Simulation summary

* elementary step *HfHNF → *HfHF + *N on the Hf/N-terminated (100) facet of HfN: optB88-vdW//rev-vdW-DF2 (remark: the same calculation in rev-vdW-DF2 missed its lab check) activation barrier relative to the adsorbed reactant 3.04 eV
* the reaction Rh(EtCp)(CO)2* → Rh(CO)2* + (EtCp)* on Rh(111) precovered with 1.3 (EtCp) per nm², 1.57 nm² cell: RPBE//rev-vdW-DF2 (remark: only an estimate, as no saddle converged) activation barrier relative to the adsorbed reactant 1.64 eV, saddle-point energy with respect to the gaseous reactant 0.66 eV
* transfer of the CH3C(O)CHC(CH2)O ligand from adsorbed Ir(CH3C(O)CHC(CH2)O) to the Ir(100) surface, giving Ir* and CH3C(O)CHC(CH2)O*: r2SCAN+rVV10//rev-vdW-DF2 (remark: the same calculation in rev-vdW-DF2 missed its lab check; the barrier may be too low, as DFT didn't follow the whole path) activation barrier relative to the adsorbed reactant 0.73 eV
* reaction Ti(N(CH3)2)3(Cp)* → Ti(N(CH3)2)2(Cp)* + N(CH3)2* on Si-terminated C54-TiSi2(111) precovered with 13.2 H per nm², surface cell area 1.82 nm²: rev-vdW-DF2 (remark: this method missed its lab check on clean surfaces' barriers; the surface itself rearranges; the layer rearranges into a lower form than its reference; counts from the reactant's rearranged layer; the top may be too high, as its layer is in a higher form than the reactant's; the search may have missed a lower arrangement of the layer; may include a further rebuilding of the surface) activation barrier relative to the adsorbed reactant 1.06 eV
* the reaction HCHO* → CH2* + O* on Mo(110) precovered with 10.7 F per nm², 1.12 nm² cell: optB88-vdW//rev-vdW-DF2 (remark: the same calculation in rev-vdW-DF2 missed its lab check on clean surfaces' barriers; the layer rearranges into a higher form than its reference, and a lower one may exist; the layer has a lower arrangement that the search missed) activation barrier relative to the adsorbed reactant 0.42 eV, reverse activation energy relative to the separately adsorbed products 1.81 eV
* reaction CoCp(CO)2* → CoCp(CO)* + CO* on Si-terminated CoSi2(111) precovered with 2.0 (Cp) per nm², surface cell area 1.49 nm²: rev-vdW-DF2 (remark: this method missed its lab check on clean surfaces' barriers; the layer rearranges into a higher form than its reference, and a lower one may exist; the search may have missed a lower arrangement of the layer) activation barrier relative to the adsorbed reactant 0.72 eV, saddle-point energy with respect to the gaseous reactant -0.49 eV, ΔE_TS relative to the clean surface (gas-phase reference for both) -0.01 eV
* reaction Ti(N(CH3)2)3(Cp)* → Ti(CH3NCH2)(N(CH3)2)2(Cp)* + H* on N/Ti-terminated TiN(100): r2SCAN+rVV10//rev-vdW-DF2 (remark: the same calculation in rev-vdW-DF2 missed its lab check; the barrier may be too low, as DFT didn't follow the whole path) activation barrier relative to the adsorbed reactant 0.89 eV, saddle-point energy with respect to the gaseous reactant -0.87 eV
* reaction NiCpN* → Ni(Cp)* + N* on Al-terminated Ni2Al3(10-11): optB88-vdW//rev-vdW-DF2 (remark: the same calculation in rev-vdW-DF2 missed its lab check) activation barrier relative to the adsorbed reactant 0.44 eV
* reaction Ni(tmeda)(CH3)Cl* → Ni(tmeda)Cl* + CH3* on Al-terminated NiAl(100), tmeda: tetramethylethylenediamine: r2SCAN+rVV10//rev-vdW-DF2 (remark: the same calculation in rev-vdW-DF2 missed its lab check; a bond is so stretched that an adsorbate may be little more than its pieces; the saddle has no imaginary mode on a rigid slab) activation barrier relative to the adsorbed reactant 0.36 eV
* reaction Al(Me-amd)(C2H5)* → Al(Me-amd)* + C2H5* on Al/Cu-terminated θ-CuAl2(101), Me-amd: N,N'-dimethylacetamidinate: RPBE//rev-vdW-DF2 activation barrier relative to the adsorbed reactant 0.41 eV
* the reaction Ru(dmbd)(CO)3* → Ru(CO)3* + dmbd* on Al-terminated RuAl(100) precovered with 1.2 dmbd per nm², 1.61 nm² cell, dmbd: 2,3-dimethylbutadiene: rev-vdW-DF2 (remark: this method missed its lab check on clean surfaces' barriers) activation barrier relative to the adsorbed reactant 0.69 eV
* N transfer from adsorbed CH3N to the Ni/Si-terminated NiSi(010) surface (unit cell with b < a < c) to give CH3* and N*: optB88-vdW//rev-vdW-DF2 (remark: the same calculation in rev-vdW-DF2 missed its lab check) activation barrier relative to the adsorbed reactant 1.70 eV